{"formula": "Mg5PdZn2", "sg": "I4/mcm", "xc": "r2SCAN meta-GGA", "ε″ (interband, 3 eV)": 5.8, "ε″ (interband, 5 eV)": 2.0}